compound  space group  case  theory  frequency of the lowest Γ-point optical mode (negative values denote imaginary frequencies) [cm⁻¹]
SnZrSe₄  -  two-dimensional structure  PET-OMat-S (machine-learned potential)  18.42
selenium  #152  uniaxial strain ε = +1% along [0001]  optB88-vdW  115.0
lead monoxide  -  two-dimensional structure  DFT (PBE)  78.48
Al₅InSb₆  #156  -  DFT (PBEsol)  26.16